First-principles data

When Hg3Pt2Sr (P6/mmm, #191) is calculated with DFT-r2SCAN, the density of states N(E) averaged over approximately E_F ± 0.2 eV is 0.381 states/eV per atom.